Computed values

Task: estimate the r2SCAN result for SnCu3Se3S [Cm].
Answer: mean Cu Bader volume 14.5 Å^3, mean Sn Bader volume 20.9 Å^3, mean Se Bader volume 27.8 Å^3 and mean S Bader volume 24.3 Å^3

Task: estimate the r2SCAN result for WAc3O6Cl3 [P63/m].
Answer: mean Ac Bader volume 20.7 Å^3, mean W Bader volume 9.2 Å^3, mean O Bader volume 12.7 Å^3 and mean Cl Bader volume 26.4 Å^3

Task: estimate the r2SCAN result for CoMnTa2 [Fm-3m].
Answer: mean Ta Bader volume 14.6 Å^3, mean Mn Bader volume 14.3 Å^3 and mean Co Bader volume 13.6 Å^3

Task: estimate the r2SCAN result for Al7Ag4 [C2/m].
Answer: mean Ag Bader volume 19.9 Å^3 and mean Al Bader volume 14.3 Å^3

Q: What does r2SCAN give for Ba6NiAg2 [P21/c]?
A: The mean Ba Bader volume is 43.0 Å^3, the mean Ni Bader volume is 35.7 Å^3 and the mean Ag Bader volume is 52.6 Å^3.

Task: estimate the r²SCAN+rVV10 result for NpPo [R-3m].
Answer: mean Np Bader volume 25.8 Å^3 and mean Po Bader volume 41.1 Å^3

Task: estimate the r2SCAN result for RbLiTeO3·2H2O [P1].
Answer: mean Rb Bader volume 28.0 Å^3, mean Li Bader volume 3.1 Å^3, mean H Bader volume 1.7 Å^3, mean Te Bader volume 23.4 Å^3 and mean O Bader volume 19.1 Å^3

Q: What does r2SCAN give for ZnNiMn [Imm2]?
A: The mean Mn Bader volume is 11.6 Å^3, the mean Ni Bader volume is 13.4 Å^3 and the mean Zn Bader volume is 12.9 Å^3.

Task: estimate the r2SCAN result for IrBa [P63/mmc].
Answer: mean Ba Bader volume 28.7 Å^3 and mean Ir Bader volume 31.9 Å^3

Q: What does r2SCAN give for Hf4Ti2In3 [C2/m]?
A: The mean Hf Bader volume is 20.0 Å^3, the mean Ti Bader volume is 14.8 Å^3 and the mean In Bader volume is 25.6 Å^3.

Task: estimate the r²SCAN+rVV10 result for Sr2BaAsN [P4/mmm].
Answer: mean Ba Bader volume 27.4 Å^3, mean Sr Bader volume 20.9 Å^3, mean As Bader volume 50.8 Å^3 and mean N Bader volume 19.4 Å^3

Q: What does r²SCAN+rVV10 give for RaSn2O4H2 [P21/m]?
A: The mean Ra Bader volume is 29.1 Å^3, the mean Sn Bader volume is 25.5 Å^3, the mean O Bader volume is 16.5 Å^3 and the mean H Bader volume is 2.6 Å^3.

Q: What does r2SCAN give for NbIr2Ba3O9 [P63/mmc]?
A: The mean Ba Bader volume is 21.6 Å^3, the mean Ir Bader volume is 12.2 Å^3, the mean Nb Bader volume is 8.9 Å^3 and the mean O Bader volume is 12.0 Å^3.

Task: estimate the r2SCAN result for InFeSc4 [C2/c].
Answer: mean Sc Bader volume 15.4 Å^3, mean Fe Bader volume 27.9 Å^3 and mean In Bader volume 44.3 Å^3

Task: estimate the r²SCAN+rVV10 result for Ag2RbAsSe4 [I222].
Answer: mean Rb Bader volume 26.1 Å^3, mean Ag Bader volume 23.4 Å^3, mean As Bader volume 17.5 Å^3 and mean Se Bader volume 32.1 Å^3

Q: What does r2SCAN give for Ni3Zr2P3 [Pnma]?
A: The mean Zr Bader volume is 13.0 Å^3, the mean Ni Bader volume is 11.2 Å^3 and the mean P Bader volume is 17.3 Å^3.